Calculated properties

Q: What does DFT (PBE) give for hexagonal K5NiP2 in P63/mmc?
A: The calculated band gap on the k-point mesh, which may exceed the true gap (0 if below 0.1 eV) is 0.00 eV.

Q: What does PBE+U give for orthorhombic InNiZrF7 in Cmcm?
A: The calculated band gap on the k-point mesh, which may exceed the true gap (0 if below 0.1 eV) is 3.45 eV.

Q: What does DFT (PBE) give for orthorhombic Fe3NiP2 in Pmc21?
A: The calculated band gap on the k-point mesh, which may exceed the true gap (0 if below 0.1 eV) is 0.00 eV.

Q: What does r2SCAN meta-GGA give for InCr2Mn3O9 in P63cm?
A: The calculated band gap on the k-point mesh, which may exceed the true gap (0 if below 0.1 eV) is 0.00 eV.

Q: What does DFT (PBE) give for orthorhombic HfCoGe in Pnma?
A: The calculated band gap on the k-point mesh, which may exceed the true gap (0 if below 0.1 eV) is 0.00 eV.

Task: estimate the DFT (PBE) result for cubic Re12Co12Al5 in I-43m.
Answer: calculated band gap on the k-point mesh, which may exceed the true gap (0 if below 0.1 eV) 0.00 eV

Task: estimate the PBE+U result for orthorhombic IrCoPt2O6 in Cmmm.
Answer: calculated band gap on the k-point mesh, which may exceed the true gap (0 if below 0.1 eV) 0.00 eV

Q: What does DFT (PBE) give for hexagonal Y5CoSb3 in P63/mcm?
A: The calculated band gap on the k-point mesh, which may exceed the true gap (0 if below 0.1 eV) is 0.00 eV.

Q: What does DFT (PBE) give for cubic Y4NiCd in F-43m?
A: The calculated band gap on the k-point mesh, which may exceed the true gap (0 if below 0.1 eV) is 0.00 eV.

Task: estimate the r2SCAN meta-GGA result for hexagonal K6NiO4 in P63mc.
Answer: calculated band gap on the k-point mesh, which may exceed the true gap (0 if below 0.1 eV) 0.71 eV

Q: What does r2SCAN meta-GGA give for tetragonal Ca2TiCrO6 in I4/mmm?
A: The calculated band gap on the k-point mesh, which may exceed the true gap (0 if below 0.1 eV) is 0.00 eV.

Q: What does PBE+U give for orthorhombic Ag2MnO3 in Cmc21?
A: The calculated band gap on the k-point mesh, which may exceed the true gap (0 if below 0.1 eV) is 0.00 eV.

Task: estimate the PBE+U result for Sr3CrO4F in I4/mcm.
Answer: calculated band gap on the k-point mesh, which may exceed the true gap (0 if below 0.1 eV) 1.99 eV

Task: estimate the PBE+U result for trigonal SbCrNbO6 in P321.
Answer: calculated band gap on the k-point mesh, which may exceed the true gap (0 if below 0.1 eV) 0.40 eV

Q: What does r2SCAN meta-GGA give for orthorhombic Ni2Ga4O9 in Pbam?
A: The calculated band gap on the k-point mesh, which may exceed the true gap (0 if below 0.1 eV) is 0.00 eV.

Task: estimate the r2SCAN meta-GGA result for orthorhombic Cd4Mn2O7 in Cmce.
Answer: calculated band gap on the k-point mesh, which may exceed the true gap (0 if below 0.1 eV) 0.62 eV